Calculated properties

Compound	Symmetry	Case	Method	Remark	Electron work function [eV]
(11-20) AgCo3Ir2 surface	P3m1, trigonal	film 6.6 angstroms in thickness	PBEsol	-	4.66
(1 0 0) SnPd3 surface	I4/mmm, tetragonal	film 4.1 angstroms in thickness	r²SCAN+SOC	-	4.72
(0001) Sc3YMg3 surface	P63/m, hexagonal	film 10.5 angstroms in thickness	HSE06	-	3.82
Nb2CSSe	-	neutral Se vacancy in a sheet, 35-atom cell	LDA	doubtful	5.40
(1 0 0) Sn3YLa4 surface	I4/mcm, tetragonal	film 12.4 angstroms in thickness	WC	-	2.52
(0001) AgPd2Sc4 surface	R-3m, rhombohedral	film 7.4 angstroms in thickness	r²SCAN+rVV10	-	2.84
Nb3V	Fm-3m	(110) surface, 6.8 Å film	PBEsol	-	4.72
(0 0 1) Mo5W6Nb surface	Immm, orthorhombic	film 20.1 angstroms in thickness	HSE06	-	4.73
InScSr	-	(100)-oriented film, ~7 Å thick, indexed on the ordered crystal's axes, outermost In replaced by Sn	optB88-vdW	-	2.65
(11-20) RhNiF6 surface	P312, trigonal	film 9.5 angstroms in thickness	PBEsol	-	7.86
(10-10) SrBa surface	P-3m1, trigonal	film 3.7 angstroms in thickness	PBEsol	-	2.48
(0 1 0) Mo3VNb surface	Cmcm, orthorhombic	film 15.6 angstroms in thickness	PBEsol	-	3.91